Crystal; Symmetry; System; Functional; Remark; Surface formation energy [J/m^2]
ZnSc9N10; R3m, No. 160; (0001)-oriented surface; r2SCAN; -; 2.09
InGaGeAs2; Imm2, No. 44; (010)-oriented surface; r2SCAN+rVV10; -; 0.74
Zn2AuGaTe4; I-42m, No. 121; (001)-oriented surface; r2SCAN; -; 0.38
orthorhombic NaTaO3; Pnma, No. 62; (012)-oriented surface; r2SCAN; -; 1.28
Tl2Se; R-3m, No. 166; (0001)-oriented surface; r2SCAN+rVV10; -; 0.19
Rb2Na2Sn2Sb2BrCl; R3m; (0001) surface; r2SCAN; may be polar; 0.33
Cs2LuGaO4; P1, No. 1; (001)-oriented surface; r2SCAN; may be polar; 0.64
ordered InAs0.25P0.75; P-43m, No. 215; (100)-oriented surface; r2SCAN+rVV10; -; 1.00
Zn10Ni3O16; C2/m, No. 12; (10-1)-oriented surface, nonmagnetic calculation; r2SCAN; may be polar; 1.20
MgNi3O4; I4/mmm, No. 139; (100)-oriented surface; r2SCAN+U; -; 1.13
BeWO4; I-4; (301) surface; r2SCAN+rVV10; -; 0.57
TiTa5W5B2; Amm2, No. 38; (113)-oriented surface; r2SCAN; -; 3.26
NbTeI3; P2/c, No. 13; (110)-oriented surface; r2SCAN+rVV10; -; 0.18
MnTiSiO5; C2/c, No. 15; (100)-oriented surface; r2SCAN+U; -; 0.87
CoSn-type PtTl; -; (10-13)-oriented surface; r2SCAN; -; 0.70
NiS; Fm-3m, No. 225; (111)-oriented surface, nonmagnetic calculation; r2SCAN; -; 0.46
Ti2VMoC4; P63/mmc, No. 194; (10-10)-oriented surface; r2SCAN; -; 2.31
CuRhO2; P63/mmc, No. 194; (10-11)-oriented surface; r2SCAN+U; -; 1.53
Tl2Ca2O5; C2/m, No. 12; (102)-oriented surface; r2SCAN; -; 1.05
CuGaSi2As4; I-42m, No. 121; (103)-oriented surface; r2SCAN; -; 0.81
Ga2OCl4; P-1, No. 2; (110)-oriented surface; r2SCAN+rVV10; -; 0.14
WO3; P212121, No. 19; (100)-oriented surface; r2SCAN; may be polar; 2.27
Rb6Bi2O; R-3; (11-20) surface; r2SCAN; -; 0.24
Mo4N3H; P63/mmc, No. 194; (0001)-oriented surface; PBEsol; -; 2.67
CdGa2GeAs4; Pmn21, No. 31; (210)-oriented surface; r2SCAN+rVV10; -; 0.67
Zr2Rh2GeTe; P-4m2, No. 115; (100)-oriented surface; PBEsol; may be polar; 1.73
WP; I41md, No. 109; (114)-oriented surface; r2SCAN; -; 1.95
Mg3H2O2; R-3m; (0001) surface; r2SCAN+rVV10; -; 0.14
VS3; P21/m; (10-2) surface; r2SCAN+rVV10; may be polar; 0.42
BiSn2Te3; Cmcm, No. 63; (001)-oriented surface; r2SCAN+rVV10; perhaps lowered by a distortion; 0.32
Cu8GeTeS5; Pmn21, No. 31; (010)-oriented surface; r2SCAN; -; 0.17
LaAgTi2O6; R32; (10-14) surface; r2SCAN; -; 0.98